Calculated properties

crystal  space group  case  theory  result
intermetallic Fe<sub>2</sub>PtNi  Pmmm, No. 47  -  BLYP  net magnetic moment μ 1.61 Bohr magnetons per atom
intermetallic Pd<sub>3</sub>Zn<sub>3</sub>Al<sub>2</sub>  Pmm2, No. 25  at a pressure of 3 GPa  PBE  unit-cell edge length a 4.221 Å; unit cell dimension b 5.621 Å; unit-cell parameter c 4.864 Å; ρ 8.192 g/cc; mean NN distance 2.655 Å; minimum distance from Pd to its nearest neighbors 2.650 Å
intermetallic Cu<sub>3</sub>In<sub>3</sub>Sn<sub>2</sub>  P4mm, No. 99  -  LDA  DOS near E<sub>F</sub> (about ±0.2 eV) 0.410 states/eV per atom
vacancy-ordered double perovskite K<sub>2</sub>PtBr<sub>6</sub>  -  +3% (001) biaxial strain  SevenNet-l3i5 (machine-learned potential)  elastic strain energy 2.584 meV per atom; average of the two in-plane principal stresses (tension taken as positive) 0.387 GPa